Computed values

[DD-PBE0 on HSE06 geometries] c-silicon, interstitial Sc, charge +2, spin 1/2, about C3v symmetry, nucleus: Si with 4 Si at 2.35 Å, 5.97 Å from the atom with the most spin, mean of 3 alike: net spin on the atom (in its Voronoi cell) = 0.006 electrons
[HSE06] wurtzite gallium nitride in P6_3mc, interstitial Pt, most stable geometry for each charge state (remark: not checked against measurements): lowest principal value of the elastic dipole (positive if it expands the crystal) (charge +2, Fermi level at the valence band top) = 25.8 eV, middle principal value of the elastic dipole (positive if it expands the crystal) (charge +2, Fermi level at the valence band top) = 28.3 eV, highest principal value of the elastic dipole (positive if it expands the crystal) (charge +2, Fermi level at the valence band top) = 31.8 eV
[r²SCAN+rVV10] α-cristobalite SiO2(101) with a single-silanol density of 4.9 nm⁻², band of the Si-O stretch of OH bonded to Si (mixed with the motion of the slab's own bonds; one mode per cell) at the reacting site after the step O-HfCl3* + N2H4 → O-HfCl2(NHNH2)* + HCl (earlier: HfCl4 binds at O-H and loses Cl as HCl), 1.6 nm² surface cell (remark: not checked against measurements; the product may have lower forms): infrared intensity (per cell, field normal to the surface) = 56 km/mol
[ωB97M-V//ωB97X-D3(BJ)] gas-phase dissociative electron attachment e⁻ + LaMe2(OH) → LaMe2 + OH⁻ (remark: not checked against measurements): thermochemical threshold energy at 0 K = 3.70 eV
[transition-state theory on optB88-vdW//r²SCAN+rVV10] bare W(110) surface, reaction HfCp(NMe2)3 → Hf(C5H5)(NMe2)2* + NMe2* (HfCp(NMe2)3 = (cyclopentadienyl)tris(dimethylamido)hafnium) at a full inhibitor layer of iodoethane (bound by EtI → C2H4* + I* + ½ H2; 2.7 per nm²), 1.48 nm² surface unit cell, gas-phase pressure of 10 Pa (remark: not checked against measurements; the inhibitors move aside, over an unknown barrier; with estimated vibrations): log10 of the net rate per site in s⁻¹, ignoring competing reactions (150 °C) = -21.6, log10 of the net rate per site in s⁻¹, ignoring competing reactions (250 °C) = -18.8, log10 of the net rate per site in s⁻¹, ignoring competing reactions (350 °C) = -17.0
[rev-vdW-DF2] an adlayer of CH2CHCHCH2 on Rh(211), 1.07 nm² cell: work function (3.7 per nm²) = 4.05 eV, mean Bader charge per adsorbate (3.7 per nm²) = -0.24 e
[scalar-relativistic r²SCAN] isolated system of one neutral germanium atom and one neutral bismuth atom, lowest electronic state found, interaction energy divided by the bare nuclear Coulomb repulsion (remark: not checked against measurements): screening function (0.8 Å apart) = 0.0124, screening function (0.9 Å apart) = 0.00857, screening function (1 Å apart) = 0.00589
[HSE06] rutile TiO2 in P42/mnm, Fe on Ti's site, charge +1, spin 3/2, about C2v symmetry, nucleus: Ti with 6 O at 1.92 to 2.02 Å, 2.94 Å from the atom with the most spin, mean of 2 alike (remark: hardly checked against measurements for such a metal; this charge is never the stable one; the ground state is unsure): principal ⁴⁷Ti hyperfine value (smallest in size) = -2.05 MHz, principal ⁴⁷Ti hyperfine value (middle in size) = -2.36 MHz, principal ⁴⁷Ti hyperfine value (largest in size) = -3.44 MHz, core-polarization part of the isotropic ⁴⁷Ti hyperfine coupling = -0.02 MHz
[scalar-relativistic r²SCAN] isolated system of one neutral zinc atom and one neutral lead atom, zero of energy at infinitely separated atoms, lowest electronic state obtained (remark: not checked against measurements): interaction energy (0.35 Å apart) = 8568.7 eV, interaction energy (0.4 Å apart) = 5892.5 eV, interaction energy (0.45 Å apart) = 4172.3 eV, interaction energy (0.5 Å apart) = 2991.6 eV, interaction energy (0.6 Å apart) = 1577.1 eV, interaction energy (0.7 Å apart) = 887.1 eV
[r²SCAN] amorphous In-Ga-Zn oxide (In:Ga:Zn = 2:1:3), O atom (bonded to 2 In, 1 Ga and 1 Zn; 3.02 Å from the defect) at an O vacancy (charge 0; the missing O was bonded to 1 In, 2 Ga and 1 Zn; nearest metals Ga at 1.5 Å, In at 1.9 Å, Zn at 2.0 Å, Ga at 2.4 Å and In at 3.2 Å) (remark: not checked against measurements; a learned potential made the glass; with the core hole its sign may differ): initial-state O 1s binding-energy shift (relative to its element's mean in the defect-free film) = 0.32 eV, initial-state O 1s binding-energy shift (relative to the same atom without the defect) = 0.07 eV
[r²SCAN] CsCl-type RuSi(110) with one O adatom per surface cell, 96 Å² surface supercell: mean Ru-O bond length between added atoms and the substrate = 2.17 Å, mean Si-O bond length between added atoms and the substrate = 1.64 Å
[RPBE + a wind-force scattering model] orthorhombic Al2Ti in Cmmm, hop of a host Ti atom into an adjacent Ti vacancy, jump distance 3.99 Å, fractional displacement (0, 0, 1), cell with a < b (remark: the same calculation in r2SCAN missed its lab check; its sign is often wrong in transition metals): electron-wind coefficient K, the wind's effective charge times the resistivity (negative if pushed along the electron flow) (current along the jump) = -69 μΩ cm
[r²SCAN+rVV10] hydroxylated α-Al2O3 (0001) facet with bridge-bonded OH at a surface concentration of 15.3/nm², C atom (in C2H6AlO3; bonded to 3 H and Al) of the adsorbed product of the step O-AlMe2* + O3 → O-AlMe(CH2-OOOH)* (earlier: AlMe3 monomer binds at O-H and loses Me as CH4), θ = 0.73 nm⁻² (remark: the product may have lower forms): bond length C-H = 1.10 Å, bond length C-Al = 1.99 Å, height above the adsorbate-free surface's top heavy atom = 2.7 Å
[r²SCAN ΔSCF on r²SCAN+rVV10 geometries] clean a-InGaZnO4 slab, surface Zn atom (bonded to 3 O, and to C of the adsorbate; 1.6 Å below the adsorbate-free surface's top heavy atom) beside intact adsorbed GaMe3, θ = 0.86 nm⁻² (remark: its lab check passed, but had no case like this; one small patch, and a learned potential made the glass; at best metastable, as a reacted form is lower): core-level Zn 2p3/2 binding-energy shift (relative to the substrate's own line) = 0.30 eV, initial-state part of the Zn 2p3/2 shift (relative to the substrate's own line) = 0.34 eV, final-state (screening) part of the Zn 2p3/2 shift (relative to the substrate's own line) = -0.04 eV
[PBE0-D3(BJ)//ωB97X-D3(BJ)] the gas-phase dissociative ionization e⁻ + AlCl2(OiPr) → AlCl2 + OiPr⁺ (rearranged) + 2 e⁻ (remark: not checked against measurements): thermochemical threshold energy at 0 K = 10.28 eV
[rev-vdW-DF2] the reaction MoCpN* → MoN* + (Cp)* on Mo(110) (remark: this method puts whole depositions too far uphill): reaction energy (each species adsorbed separately) = 0.29 eV
[LAK + Landauer transport] O at the Σ11 (113)[1-10] symmetric tilt grain boundary in fcc Cu, interstitial, 4.72 solute atoms per nm² (remark: the same calculation in r2SCAN missed its lab check on pure metals' clean boundaries; may not be converged): specific resistance added to the clean boundary's = 0.626 fΩ m², specific resistance = 0.693 fΩ m², mean electron reflection probability = 43.9 %, Landauer conductance per area = 0.6344 ×10¹⁵ S/m²
[PW6B95-D3(BJ)//ωB97X-D3(BJ)] gas-phase reaction Hf(CH3O)(MeCp)2(CH3) + Si(NH2)4 → Hf(NHSi(NH2)3)(MeCp)2(CH3) + CH3OH, second reactant: a molecular model of an amino group; surface modeled: silicon nitride (remark: not checked against measurements): reaction enthalpy at 298 K = 54.9 kJ/mol
[PBEsol on r²SCAN geometries] an extra Mo atom in amorphous Ta2O5, charge +6, Fermi level at mid-gap, mean over cells' lowest sites (remark: not checked against measurements; a learned potential made the glass): solution energy (against bulk Mo) = -1.47 eV, solution energy (against a free Mo atom) = -8.59 eV
[RPBE//rev-vdW-DF2] decomposition of surface-bound CH3CH(CH3)CH(CH3)CH3 to surface-bound CH3CH(CH3)C(CH3)CH3 and hydrogen adatom on Ru(0001) (remark: the reactant is unbound in this method, so this means little): activation barrier from the adsorbed reactant = 1.35 eV
[B2GP-PLYP-D3(BJ)//ωB97X-D3(BJ)] the gas-phase dissociative ionization e⁻ + SnH2F → SnHF⁺ + H + 2 e⁻ (remark: not checked against measurements): thermochemical threshold energy at 0 K = 10.77 eV
[HSE06 on r²SCAN geometries] amorphous In-Ga mixed oxide with a molar In-to-Ga ratio of 1:5, O atom (bonded to 3 Ga; 3.42 Å from the defect) at interstitial H (charge -1; as a hydroxyl; nearest metals Ga at 2.6 Å, Ga at 2.6 Å, In at 2.8 Å, Ga at 3.1 Å and Ga at 3.1 Å) (remark: such values missed their lab check; a learned potential made the glass; metals trap two of the electrons, and in HSE06 such forms are almost never as stable as charge +1): quadrupole coupling C_Q of ¹⁷O = 5.25 MHz
[CCSD(T) with measured sublimation enthalpies and rev-vdW-DF2's formation energy of the solid] the reaction 2 Ir(EtCp)(cod)(g) + 9 Al(CH3)3(g) → Ir2Al9(s) + 57/2 C2H4(g) + 9/2 H2(g), cod: 1,5-cyclooctadiene: reaction enthalpy at 298 K = 12.11 eV
[a collision-limit estimate on r²SCAN-D4//PBE0-D3(BJ) with Lindemann falloff] gas-phase reaction Al(MeCp) → Al + MeCp (remark: not checked against measurements): log10 of an upper bound on the rate constant in s⁻¹ (300 °C, in 100 Pa of N2) = -16.3
[ωB97M-V//ωB97X-D3(BJ)] gaseous Mg(SiH3), name: (silyl)magnesium (remark: not checked against measurements): adiabatic ionization energy = 6.37 eV
[r²SCAN+rVV10] Pt(111) with a single Pt adatom (remark: this method missed its lab check on metal adatoms; the program warned about an electronic state): adsorption energy from the free atom (negative if bound) = -4.844 eV
[LDA] anatase polymorph of TiO2 with 1 Ga and 1 Sb incorporated substitutionally at Ti sites for every 8 formula units, lowest-energy config. found, stress = 0, SG P-42m, ideal anatase axes, a ≤ b (remark: the same calculation in PBEsol on the r2SCAN+rVV10 structure missed its lab check): optical permittivity along a = 6.11, optical permittivity along b = 6.11, optical permittivity along c = 5.67
[HSE06 (partly with r²SCAN force constants) + T-matrix and Boltzmann transport] wurtzite zinc oxide in P6_3mc, Cd dopant on a Zn site, neutral defect, directionally averaged (remark: the same calculation in r2SCAN missed its lab check): lattice thermal conductivity at 300 K (1e17 defects/cm³) = 54.1 W/(m K), lattice thermal conductivity at 300 K (1e18 defects/cm³) = 53.7 W/(m K), lattice thermal conductivity at 300 K (1e19 defects/cm³) = 50.7 W/(m K), lattice thermal conductivity at 300 K (1e20 defects/cm³) = 38.6 W/(m K), lattice thermal conductivity at 300 K (1e21 defects/cm³) = 20.0 W/(m K)
[PBE0-D3(BJ)//ωB97X-D3(BJ)] gas-phase dissociative electron attachment e⁻ + SbH2Et → SbH2 + C2H5⁻ (remark: not checked against measurements): thermochemical threshold energy at 0 K = 2.59 eV
[r²SCAN] H interstitial near the Al2O3/GaN(0001) interface, Al2O3 on N-face GaN(000-1), interface 2, 3.5 Å deep in the GaN, 1 N neighbours for q = +1, 3 Ga for q = -1 (remark: one site in one model; one charge is only metastable; the H stays a proton, with its electrons on the stack's own atoms; its depth differs with its charge; the same calculation in HSE06 missed its lab check): transition level above valence band of GaN (+1/0) = 3.47 eV
[PBEsol] 180° ferroelectric domain wall lying in the (11-20) plane of wurtzite CuBr, a-plane (armchair) inversion domain boundary, +3% basal-plane biaxial strain (remark: not checked against measurements): wall energy = 15 mJ/m², barrier for the whole wall to move one step = 52.1 mJ/m², change in polarization across the wall = 54.2 μC/cm²
[PBEsol] polar orthorhombic (Pca21) Hf0.5Zr0.5O2 with Y on 18.8% of the cation sites and compensating vacancies on 4.69% of the O sites, σ = 0, Hf13Zr13Y6O61 SQS (one configuration), monodomain, direction 1 = longest axis, direction 3 = +P defined from the fluorite structure (remark: not checked against measurements; the polar phase is strongly distorted; a more distorted form of the stress-free polar phase is lower): elastic constant C44 = 66 GPa, elastic constant C55 = 61 GPa, elastic constant C66 = 83 GPa